{"formula": "Pt2PdB", "sg": "Cmcm, #63", "xc": "DFT-PBEsol", "remark": "without LO-TO splitting", "highest optical phonon frequency at Γ [1/cm]": 515}
{"formula": "Sc5PtAu4", "sg": "P4/mmm, #123", "xc": "PET-OMat-S (machine-learned potential)", "remark": "without LO-TO splitting", "highest optical phonon frequency at Γ [1/cm]": 243}
{"formula": "TiNbSb", "sg": "P4/nmm", "xc": "DFT-PBEsol", "remark": "without LO-TO splitting", "highest optical phonon frequency at Γ [1/cm]": 274}
{"formula": "Zr2PtGa2", "sg": "P4/mbm, #127", "xc": "MACE-MPA-0 (machine-learned potential)", "remark": "without LO-TO splitting", "highest optical phonon frequency at Γ [1/cm]": 234}
{"formula": "Ca2Pt2GaSn3", "sg": "Cm, #8", "xc": "DFT (r2SCAN)", "remark": "without LO-TO splitting", "highest optical phonon frequency at Γ [1/cm]": 203}
{"formula": "Cs2AgRhF6", "sg": "Fm-3m, #225", "xc": "SevenNet-l3i5 (machine-learned potential)", "remark": "without LO-TO splitting", "highest optical phonon frequency at Γ [1/cm]": 434}
{"formula": "VP2S6", "sg": "R3, #146", "xc": "rVV10", "remark": "without LO-TO splitting", "highest optical phonon frequency at Γ [1/cm]": 538}
{"formula": "Fr3As", "sg": "P63/mmc, #194", "xc": "DFT-PBEsol", "remark": "without LO-TO splitting", "highest optical phonon frequency at Γ [1/cm]": 86}
{"formula": "ordered In0.8Ga0.2Te0.6Se0.4", "sg": "R3m, #160", "xc": "DFT-PBEsol", "remark": "without LO-TO splitting", "highest optical phonon frequency at Γ [1/cm]": 129}
{"formula": "FeCo4", "sg": "R-3m, #166", "xc": "SevenNet-l3i5 (machine-learned potential)", "remark": "without LO-TO splitting", "highest optical phonon frequency at Γ [1/cm]": 258}
{"formula": "BeZnS2", "sg": "Pna21, #33", "xc": "DFT-PBEsol", "remark": "without LO-TO splitting", "highest optical phonon frequency at Γ [1/cm]": 576}
{"formula": "BaLaPd2Ga2", "sg": "P-3m1, #164", "xc": "DFT-PBEsol", "remark": "without LO-TO splitting", "highest optical phonon frequency at Γ [1/cm]": 175}